Task: estimate the r2SCAN meta-GGA result for rhombohedral gold titanium tantalum nitride (Au2Ti2Ta2N3) (R-3m).
Answer: volume 13 Å³ per atom

Q: What does HSE06 hybrid DFT give for tetragonal Sr2Ba2NaSiS4 (P-42m)?
A: The calculated least direct gap is 1.14 eV and the calculated band gap with spin-orbit coupling is 0.80 eV.